Calculated properties

Compound  Space group  Case  Method  Remark  Result
CsBaSb  Pnma  -  r²SCAN+rVV10  -  bulk modulus 19 GPa
InMo₂O₄  P-1  -  r²SCAN+rVV10  -  net moment 0.00 μB per atom
Sr₁₆MnCr₇W₈O₄₈  I4/m  -  r²SCAN+U  the magnetic order is undecided  largest atomic moment 4.11 μB; magnetisation 0.06 T; size of the spin polarisation at Fermi level 100 %; lead of parallel spins over the best other order -92 meV per magnetic atom
CsHfTe2  R-3m  (11-20) surface  r²SCAN+rVV10  -  surface energy 0.30 J/m²
Mg8Al16O31  R3m  -  r2SCAN  -  net moment 0.00 μB per atom
TiFeSb  F-43m  compare: mixture  LDA  -  volume in LDA 16.31 Å³ per atom; formation energy in LDA -0.410 eV per atom; largest moment on an atom in LDA 0.55 μB
Ti7C5As4  R-3m  -  r2SCAN  -  energy of formation -0.82 eV per atom
MgHfSe3  R-3  -  r²SCAN+rVV10  -  shear modulus 32 GPa; Young's modulus 83 GPa
AlGeSe  R-3m  -  G₀W₀@r²SCAN (with r²SCAN's spin-orbit coupling added)  -  calculated least direct gap by G0W0 with spin-orbit coupling 1.63 eV; calculated excess of the least direct gap over the band gap by G0W0 with spin-orbit coupling 0.03 eV
stillwellite-type LaSiBO₅  P3₁  (10-10)-oriented surface  r2SCAN  -  surface energy 1.09 J/m²
NaC₇Bi₃  P6/m  -  r²SCAN+rVV10  -  mean surface energy of the equilibrium shape 0.51 J/m²; share of the equilibrium shape on its main form of face 73 %; flatness of the equilibrium shape 6.27; elongation of the equilibrium shape 1; sphericity of the equilibrium shape 0.57; formation energy of a 5 nm particle 0.099 eV per atom
TaRu₂  I4/mmm  -  r2SCAN  -  volume 15.4 Å³ per atom
NiSnF₈  C2/m  -  HSE06  -  calculated band gap 2.47 eV
Li₄CuGa₂SbS₈  Pc  -  r²SCAN+rVV10  -  calculated band gap 1.20 eV
Ca4PtO6  R-3c  -  r2SCAN  -  net moment 0.00 μB per atom
Ce₃Si₆N₁₁  P4bm  -  HSE06  -  calculated least direct gap 3.56 eV; calculated band gap with spin-orbit coupling 3.46 eV